Computed values

Q: What does r2SCAN+rVV10 give for ZnAl₂O₄(100) deposited on ZnCr₂O₄(100)?
A: The work of interfacial separation is 6.19 J/m2, the minimum interfacial distance is 1.89 angstrom and the interface dipole barrier is 0.806 eV.

Q: What does r2SCAN+rVV10 give for C2/m Ca3V2O8(11-2) on I-42d CuInS2(103), fit 2?
A: The work of interfacial separation is 1.15 J/m2, the minimum interfacial distance is 2.18 angstrom and the interface dipole barrier is -1.13 eV.

Q: What does r2SCAN+rVV10 give for Fm-3m HfO2(111) on Fm-3m Li2O(111)?
A: The work of interfacial separation is 0.708 J/m2, the minimum interfacial distance is 1.82 angstrom and the interface dipole barrier is 2.62 eV.

Task: estimate the r2SCAN+rVV10 result for Ag₂SiS₃(001) deposited on BaZrN₂(001).
Answer: work of interfacial separation 0.948 J/m2, minimum interfacial distance 2.05 angstrom and interface dipole barrier 1.60 eV

Task: estimate the r2SCAN+rVV10 result for GeSe(100) deposited on rhombohedral Al₂O₃(011̄2).
Answer: work of interfacial separation 0.464 J/m2, minimum interfacial distance 2.72 angstrom and interface dipole barrier 0.199 eV

Task: estimate the r2SCAN+rVV10 result for Sn(110) deposited on ZrS₃(001) (remark: this method failed a lab check: work of separation).
Answer: work of interfacial separation 0.402 J/m2

Task: estimate the r2SCAN+rVV10 result for K₃Sb(0001) deposited on CuInSe₂(103).
Answer: work of interfacial separation 0.891 J/m2, minimum interfacial distance 2.68 angstrom and interface dipole barrier -3.27 eV

Task: estimate the r2SCAN+rVV10 result for Fm-3m ErSb(100) on Pm-3m RbHgF3(100), fit 4 (remark: this method failed a lab check: work of separation).
Answer: work of interfacial separation 2.63 J/m2

Task: estimate the r2SCAN+rVV10 result for Fm-3m Ag(100) on Fm-3m Rh(100).
Answer: work of interfacial separation 2.89 J/m2, minimum interfacial distance 2.60 angstrom and junction contact potential -0.869 eV

Q: What does r2SCAN+rVV10 give for cubic CdSe(110) deposited on K₃AuO(110), lattice match 2?
A: The work of interfacial separation is 0.556 J/m2, the minimum interfacial distance is 2.07 angstrom and the interface dipole barrier is 2.88 eV.

Task: estimate the r2SCAN+rVV10 result for TiN(001) on LaOBr(001) (matlockite structure) (remark: this method failed a lab check: a work of adhesion's change between two substrates).
Answer: work of separation (WoS) 0.360 J/m2, W_adh (upper limit 2 × metal surface energy) 0.363 J/m2 and wetting angle 143 °

Q: What does r2SCAN+rVV10 give for Sr₂GeSe₄(100) deposited on tetragonal HfO₂(100), lattice match 4?
A: The work of interfacial separation is 0.887 J/m2, the minimum interfacial distance is 2.47 angstrom and the interface dipole barrier is -0.684 eV.

Q: What does r2SCAN+rVV10 give for I4/mcm Hf2Si(001) on Fm-3m Al(100)?
A: The work of interfacial separation is 3.69 J/m2, the minimum interfacial distance is 2.88 angstrom and the junction contact potential is 0.0875 eV.

Q: What does r2SCAN+rVV10 give for In(001) deposited on Nb₂Se(100), lattice match 3?
A: The work of interfacial separation is 1.37 J/m2, the minimum interfacial distance is 2.87 angstrom and the junction contact potential is 0.0350 eV.

Task: estimate the r2SCAN+rVV10 result for P4/nmm SrHBr(001) on Fm-3m KCl(100).
Answer: work of interfacial separation 0.314 J/m2, minimum interfacial distance 3.08 angstrom and interface dipole barrier 1.59 eV

Q: What does r2SCAN+rVV10 give for TiN(100) deposited on KErS₂(101̄4) (remark: this method failed a lab check: work of separation)?
A: The work of interfacial separation is 0.711 J/m2.

Q: What does r2SCAN+rVV10 give for Ru(101̄1) deposited on cubic C(100) (remark: this method failed a lab check: work of separation)?
A: The work of interfacial separation is 4.93 J/m2.

Q: What does r2SCAN+rVV10 give for YOF(0001) deposited on Ca₃SiO(110)?
A: The work of interfacial separation is 0.625 J/m2, the minimum interfacial distance is 2.27 angstrom and the interface dipole barrier is -0.826 eV.

Task: estimate the r2SCAN+rVV10 result for Ru(101̄1) deposited on CuAl(101̄).
Answer: work of interfacial separation 4.34 J/m2, minimum interfacial distance 2.42 angstrom and junction contact potential 0.686 eV

Task: estimate the r2SCAN+rVV10 result for NaYS₂(101̄4) deposited on SiGe(110).
Answer: work of interfacial separation 0.687 J/m2, minimum interfacial distance 2.32 angstrom and interface dipole barrier -1.91 eV

Task: estimate the r2SCAN+rVV10 result for Fe₂B(001) deposited on cubic C(100) (remark: this method failed a lab check: work of separation).
Answer: work of interfacial separation 4.05 J/m2

Task: estimate the r2SCAN+rVV10 result for Ta₂GaC(0001) deposited on Cu(111).
Answer: work of interfacial separation 4.58 J/m2, minimum interfacial distance 2.49 angstrom and junction contact potential 0.236 eV

Q: What does r2SCAN+rVV10 give for SrBi₂Ta₂O₉(100) deposited on BaSrTi₂O₆(110) [perovskite (100)]?
A: The work of interfacial separation is 1.99 J/m2, the minimum interfacial distance is 1.93 angstrom and the interface dipole barrier is 1.26 eV.

Q: What does r2SCAN+rVV10 give for CaTe(100) deposited on CaMg₂N₂(0001)?
A: The work of interfacial separation is 0.570 J/m2, the minimum interfacial distance is 2.37 angstrom and the interface dipole barrier is 0.948 eV.